At the BEEF-vdW level, rhombohedral Y5Th3O13 (space group R-3) shows a volume of 15.7 Å³/atom.
At the DFT-r2SCAN level, Hf2PN2 (space group P63/mmc) shows a volume of 14.5 Å³/atom.